Computed values

Within HSE06, Mn substituting for Fe in FeB4O7 (Cmcm) (1 in 4) (remark: doubtful: it includes the strain energy of another functional's geometry) is found to have a substitutional energy of -0.93 eV.

A B_C center in CN3Zr4 (P4/mmm) (1 of 4 replaced) was studied in HSE06, where its substitutional energy equals 0.85 eV.

Within PET-MAD-S 1.6 (machine-learned potential), an In_Al center (site 6 of 10) in AgAl5 (P3m1) (1 of 40 replaced) is found to have a substitutional energy of 0.63 eV.

A Sb_Ge center in CdGeNa2Se4 (I-4) (1 of 4 replaced) was studied in r2SCAN+D3(BJ) (remark: doubtful: it includes the strain energy of another functional's geometry), where its substitutional energy equals 1.28 eV.

Within r2SCAN, a Cd_Ag center in chalcopyrite silver aluminum selenide (I-42d) (1 of 10 replaced) is found to have a substitutional energy of 0.83 eV.

A Mn_Ag center (site 1 of 2) in Ag2GaSe4Sn (I-4) (1 of 10 replaced) was studied in optB86b-vdW (remark: doubtful: it includes the strain energy of another functional's geometry), where its substitutional energy equals -0.23 eV.

Cd substituting for Zn (10-fold site) in ZrCu2Zn10 (P-1) (1 in 20) was studied in HSE06, where its substitutional energy equals 0.68 eV.

A Bi_Nb center in F6NbPb (Fm-3m) (1 of 4 replaced) was studied in r2SCAN (remark: doubtful: the cells may differ in a second way, such as a distortion that only some of them made, so their differences needn't come from the stated change), where its substitutional energy equals 1.57 eV.

A Ge_Mg center in MgO3V (Cmcm) (1 of 8 replaced) was studied in HSE06 (remark: doubtful: it includes the strain energy of another functional's geometry), where its substitutional energy equals 4.87 eV.

An Ag_Cd center (site 2 of 6) in Cd3S3TeZn (P1) (1 of 12 replaced) was studied in PET-OMat-S (machine-learned potential), where its substitutional energy equals 1.07 eV.

A Ge_Al center in AlTaW6 (P4/mmm) (1 of 4 replaced) was studied in MACE-MPA-0 (machine-learned potential), where its substitutional energy equals 0.75 eV.

A Zr_Ta center in MoTaW6 (P4/mmm) (1 of 4 replaced) was studied in SevenNet-l3i5 (machine-learned potential), where its substitutional energy equals 0.45 eV.

A Mg_Ag center in Ag2AlCuSc4 (R-3m) (1 of 8 replaced) was studied in r2SCAN+D3(BJ)+SOC (remark: doubtful: it includes the strain energy of another functional's geometry), where its substitutional energy equals 0.43 eV.

Zr substituting for Ta in Ta4WRu3 (I4/mmm) (1 in 16) was studied in HSE06, where its substitutional energy equals -0.55 eV.

Sn substituting for Cd (6-fold site) in Au3Cd5 (C2/c) (1 in 20) was studied in PET-OMat-S (machine-learned potential), where its substitutional energy equals 0.37 eV.

A Li_Cu center in Al8Cu3Ru (Pm-3m) (1 of 6 replaced) was studied in HSE06, where its substitutional energy equals 1.16 eV.

Within PBEsol, a Ru_Co center in CoGaV2 (P4/mmm) (1 of 8 replaced) is found to have a substitutional energy of -0.03 eV.

Mo substituting for Nb in NbS (P3m1) (1 in 18) was studied in HSE06, where its substitutional energy equals 1.60 eV.

I substituting for Te (site 1 of 2) in Sc4AsTe3 (I4/mmm) (1 in 12) was studied in r2SCAN, where its substitutional energy equals 1.19 eV.

Within LDA, Si substituting for Ge (next to 6 Os and 3 Sc) in ScOsGe (P-62m) (1 in 9) (remark: doubtful: it includes the strain energy of another functional's geometry) is found to have a substitutional energy of -1.29 eV.

Ge substituting for B in AlBNP (Pmc21) (1 in 8) was studied in r2SCAN, where its substitutional energy equals 2.33 eV.

Cs substituting for Ba in Ba2P (Cmce) (1 in 16) was studied in PET-OMAD-S (machine-learned potential), where its substitutional energy equals 0.86 eV.

A B_N center in C3Hf4MoN2 (R-3m) (1 of 6 replaced) was studied in PBEsol, where its substitutional energy equals 2.74 eV.

A Sn_Mg center in AgMg2Pt9 (P4/mmm) (1 of 8 replaced) was studied in PBEsol, where its substitutional energy equals 0.80 eV.

A N_S center (8-fold site) in HgRb6S4 (P6_3mc) (1 of 16 replaced) was studied in LDA (remark: doubtful: it includes the strain energy of another functional's geometry), where its substitutional energy equals 4.53 eV.

Within AM05, a Zn_Ni center in shandite Ni3Pb2S2 (1 of 12 replaced) (remark: doubtful) is found to have a substitutional energy of 0.68 eV.

A Mg_Pd center in L12 Cu3Pd (1 of 8 replaced) was studied in WC (remark: doubtful: it includes the strain energy of another functional's geometry), where its substitutional energy equals 0.02 eV.

Ba substituting for Cs (site 1 of 2) in Cs3ReO4 (I-42m) (1 in 12) was studied in LDA (remark: doubtful: it includes the strain energy of another functional's geometry), where its substitutional energy equals -0.42 eV.

Se substituting for Cu in chalcopyrite CuInS2 (I-42d) (1 in 8) was studied in PET-OMAD-S+D3(BJ) (machine-learned potential), where its substitutional energy equals 1.85 eV.

Within PET-OMAD-S (machine-learned potential), Pt substituting for Ge in Ti5Ge3 (P63/mcm) (1 in 12) is found to have a substitutional energy of 0.44 eV.

Within PBEsol, a Br_O center (2-fold site) in wolframite-type indium vanadate (1 of 16 replaced) is found to have a substitutional energy of 2.83 eV.

Within r2SCAN, a Se_O center (6-fold site) in CaCd2Cs2O4 (C2/m) (1 of 12 replaced) is found to have a substitutional energy of 1.51 eV.